According to PBEsol ΔSCF on r²SCAN geometries, a pair made of a lanthanum dopant on a zirconium site and a carbon dopant on an oxygen site in m-ZrO₂ (charge -1, on the O site with 4 Zr at 2.15 to 2.27 Å, atom: Zr with 6 O at 2.04 to 2.40 Å and 1 C at 2.10 Å, 2.1 Å from the defect) (remark: such values missed their lab check, which had only other elements) has a Zr 3d core-level binding energy shift from the defect-free crystal of -1.22 eV.

At the r²SCAN ΔSCF on HSE06 geometries level, a Zr atom (bonded to 1 H at 1.94 Å and 6 O at 2.13 to 2.67 Å; bonded to the added H; 5.5 Å into the amorphous Hf0.5Zr0.5O2 from the interface) at interstitial H (charge -2; spin moment 1 μB; 4.5 Å into the amorphous Hf0.5Zr0.5O2 from the interface) in a stack of amorphous Hf₀.₅Zr₀.₅O₂ film on amorphous SiO₂ (remark: atoms' shifts narrowly missed their lab check; one small model of the interface; the mean of any spin-split line; includes a wider rearrangement of the stack) shows a Zr 3d CLS vs. the same atom with the defect absent of -1.66 eV.